| Formula | Symmetry | Case | Functional | Result |
|---|---|---|---|---|
| Au2AgZn | R-3m | - | PET-MAD-S 1.6 (machine-learned potential) | formation energy -0.09 eV/atom |
| Sr2CN2F2 | P-3m1 | (11-20) surface, 6.0 Å film | DFT-r2SCAN | CBM depth below vacuum 0.84 eV |